DFT results

β-oxygen (O) | MACE-MPA-0+D3(BJ) (machine-learned potential) | mean atomic volume: 19.2 Å³ per atom
Cu3AgZn2Si2Te8 (C2), +1% biaxial strain in the (010) plane | DFT-PBEsol | mean atomic volume: 27.0 Å³ per atom
CrWN2 (Cm) | DFT-PBEsol | mean atomic volume: 9.3 Å³ per atom
strontium fluorotitanate (R-3m) | DFT-PBEsol | mean atomic volume: 12.9 Å³ per atom
YSc4Ni5 (P4/mmm) | MACE-MPA-0 (machine-learned potential) | mean atomic volume: 16.7 Å³ per atom
URuB4 (Cmmm), +3% uniaxial strain along [001] | MS-B86bl | mean atomic volume: 10.1 Å³ per atom
Pd3Cu2AgIn2 (R3m) | hybrid DFT (HSE06) | mean atomic volume: 15.9 Å³ per atom
BeCd3Se2Te2 (Pmm2) | rSCAN | mean atomic volume: 28.7 Å³ per atom
Sr2HfRhO6 (Fm-3m), at 10 GPa | DFT-PBEsol | mean atomic volume: 12.2 Å³ per atom
TaSn3S8 (P-3m1), -1.5% biaxial strain in the (0001) plane | rev-vdW-DF2 | mean atomic volume: 21.7 Å³ per atom
Mn2Cu9Sb (P4/mmm), at 3 GPa | PET-OMat-S (machine-learned potential) | mean atomic volume: 12.9 Å³ per atom
LaClAt2 (R3m) | rev-vdW-DF2 | mean atomic volume: 39.1 Å³ per atom